gamma-manganese selenide | r2SCAN+rVV10 | D_calc 4.51 g/cm^3 | energy above the convex hull of competing phases 27 meV per atom | cohesive energy per atom 3.98 eV/atom [lab value: MnSe (Fm-3m): density = 5.59 g/cm³, cohesive energy = 680 kJ/mol (heats of formation)]
RbBa2Sr2BiCu2O8 [No. 2] | r2SCAN meta-GGA | D_calc 6.10 g/cm^3 | energy above the convex hull of competing phases 42 meV per atom | cohesive energy per atom 4.59 eV/atom
CaY4Sb4Te [No. 139] | GGA-PBEsol | D_calc 5.78 g/cm^3 | energy above the convex hull of competing phases 22 meV per atom | N(EF) 0.13 per eV per atom
Mg7Hg7ZnTcSe8S8 [No. 6] | r2SCAN+rVV10 | D_calc 5.44 g/cm^3 | cohesive energy per atom 3.03 eV/atom | N(EF) 0.022 per eV per atom
K3InSb2 [P21/c] | r2SCAN+rVV10 | D_calc 3.79 g/cm^3 | energy above the convex hull of competing phases -17 meV per atom | cohesive energy per atom 2.41 eV/atom
GaTi2VO8 [No. 64] | r2SCAN+rVV10 | D_calc 4.68 g/cm^3 | energy above the convex hull of competing phases 20 meV per atom | cohesive energy per atom 6.24 eV/atom
Ca2HfN2 [No. 166] | r2SCAN+rVV10 | D_calc 5.65 g/cm^3 | energy above the convex hull of competing phases 88 meV per atom | cohesive energy per atom 5.57 eV/atom | N(EF) 0.31 per eV per atom
ordered MgSn0.5Si0.5P2 [No. 7] | r2SCAN+rVV10 | D_calc 2.91 g/cm^3 | energy above the convex hull of competing phases 3 meV per atom | cohesive energy per atom 3.72 eV/atom
Mn4AlB5 [No. 47] | r2SCAN meta-GGA | D_calc 5.72 g/cm^3 | energy above the convex hull of competing phases 111 meV per atom | cohesive energy per atom 5.04 eV/atom | N(EF) 0.38 per eV per atom
HfNi5 [No. 191] | r2SCAN meta-GGA | D_calc 10.57 g/cm^3 | cohesive energy per atom 5.20 eV/atom | N(EF) 0.784 per eV per atom
Ca4Y2WO8F4 [No. 2] | r2SCAN+rVV10 | D_calc 4.71 g/cm^3 | energy above the convex hull of competing phases 46 meV per atom | cohesive energy per atom 6.38 eV/atom
Pd2IrO6 [P42/mnm] | GGA-PBEsol | D_calc 8.63 g/cm^3 | energy above the convex hull of competing phases 12 meV per atom | N(EF) 0.71 per eV per atom